Q: What does SevenNet-0 (machine-learned potential) give for PbZnAg2Se4 in No. 82?
A: The bulk elastic modulus is 45 GPa.

Task: estimate the MACE-MPA-0 (machine-learned potential) result for IrLaSiN in No. 129.
Answer: bulk elastic modulus 134 GPa

Q: What does DFT (PBEsol) give for CoAuSr2Si2 in No. 115 (remark: not the ground state)?
A: The bulk elastic modulus is 28 GPa.

Task: estimate the DFT (PBEsol) result for Rh4Mn in No. 87 (remark: not the ground state).
Answer: bulk elastic modulus 245 GPa